DFT results

crystal  space group  system  functional  remark  result  experimental value
MgHfZrIn  Pmmm, #47  2:2 superlattice  DFT (r2SCAN)  -  DOS within ~0.4 eV of E<sub>F</sub> 0.763 states/eV per atom  -
Pb<sub>2</sub>HfZrO<sub>6</sub>  Amm2, #38  2:2 superlattice  DFT (PBEsol)  -  volume per atom 14.3 Å³ per atom  -
hcp Ag  -  -  MS2  -  calculated bandgap energy 0.00 eV  Ag (phase not stated): band gap 0 eV (a metal, no gap)
CoSnPb  P4/mbm, #127  1:1 superlattice  DFT (r2SCAN)  -  volume per atom 19.4 Å³ per atom  -
InGaBiAs  Pmm2  3 + 3 superlattice  vdW-DF3-opt1  -  DOS within ~0.4 eV of E<sub>F</sub> 0.141 states/eV per atom  -
Ba<sub>2</sub>Mg<sub>4</sub>Au<sub>2</sub>ZnCd  P4mm, #99  2:2 superlattice  DFT (PBEsol)  -  volume per atom 25.5 Å³ per atom  -
Pd<sub>3</sub>S  Cmcm, #63  -  DFT (PBEsol)  -  formation energy from the elements -0.27 eV per atom  -
NbIrNi<sub>4</sub>  F-43m, #216  -  MS-B86bl  doubtful: it includes the strain energy of another functional's geometry  formation energy from the elements -0.28 eV per atom  -
AgCdInS<sub>3</sub>  Cm, #8  -  DFT (r2SCAN)  -  volume per atom 24.9 Å³ per atom  -
TiPdNiAl  F-43m, #216  -  TM  doubtful: it includes the strain energy of another functional's geometry  formation energy from the elements -0.63 eV per atom  -
Zr3AlC  Pm-3m  -  DFT (PBEsol)  doubtful: the average over energy may be far from the value at the Fermi level itself, and can even change the other way  DOS within ~0.4 eV of E<sub>F</sub> 0.495 states/eV per atom  -
Tl<sub>2</sub>Al<sub>2</sub>P<sub>2</sub>SbAs  Pm, #6  2:2 superlattice  PET-OMat-S+D3(BJ) (machine-learned potential)  -  bulk modulus B 57 GPa  -
NdPt2Si2  I4/mmm  -  mBEEF  -  calculated bandgap energy 0.00 eV  -
Ti<sub>6</sub>MoFe  Pm-3, #200  -  hybrid DFT (HSE06)  -  formation energy from the elements 0.35 eV per atom  -
LaAg<sub>2</sub>AlPb  I4mm, #107  1:1 superlattice  hybrid DFT (HSE06)  doubtful: it includes the strain energy of another functional's geometry  formation energy from the elements -0.39 eV per atom  -
MnAg<sub>4</sub>ZnAl<sub>2</sub>  P4/mmm, #123  -  MS0  -  calculated bandgap energy 0.00 eV  -
Ag<sub>4</sub>PtAu  P-3m1, #164  1:1 superlattice  EAM (force field)  -  elastic modulus C<sub>44</sub> 29.49 GPa; Poisson's ratio from the Hill-averaged bulk and shear moduli 0.365; longitudinal sound velocity v<sub>l</sub> (polycrystalline) 3.576 km s⁻¹; transverse acoustic velocity v<sub>T</sub> in polycrystalline form 1.646 km s⁻¹; θ<sub>D</sub> from the mean sound velocity 217.7 K  -
Au2Ga  I4/mmm  -  DFT (PBEsol)  -  formation energy from the elements -0.13 eV per atom  -
Ti<sub>2</sub>PSe<sub>2</sub>  -  two-dimensional crystal, parallel bilayer, Se-on-P stacking  HSE06+D3(BJ)  -  work function Φ 5.35 eV  -
Co<sub>2</sub>Al<sub>2</sub>Ge  P-3m1, #164  -  DFT (PBEsol)  -  calculated bandgap energy 0.00 eV  -
LaCoInGaBi  Pmmm  1 + 1 superlattice  hybrid DFT (HSE06)  -  volume per atom 23.9 Å³ per atom  -
AgAuCu<sub>4</sub>  Amm2, #38  1:1 superlattice  MACE-MPA-0 (machine-learned potential)  -  VRH shear modulus G 37.05 GPa; E<sub>VRH</sub> 100.9 GPa; ω<sub>max</sub>(Γ) of the simulation cell 191.8 1/cm; Poisson's ratio from the Hill-averaged bulk and shear moduli 0.362; longitudinal sound velocity v<sub>l</sub> (polycrystalline) 3.950 km s⁻¹; transverse acoustic velocity v<sub>T</sub> in polycrystalline form 1.838 km s⁻¹  -
MoV<sub>4</sub>  I4/m, #87  -  DFT (r2SCAN)  -  DOS within ~0.4 eV of E<sub>F</sub> 1.296 states/eV per atom  -
Ti<sub>2</sub>Pb  Cmcm, #63  -  rev-vdW-DF2  -  DOS within ~0.4 eV of E<sub>F</sub> 1.176 states/eV per atom  -